{"compound": "ScInAlGaN4", "space_group": "Pm, #6", "method": "revPBE", "remark": "doubtful: it includes the strain energy of another functional's geometry", "ΔE_mix vs. Pm ScInGa2N4 and Pm ScInAl2N4 [meV per atom]": -0.949}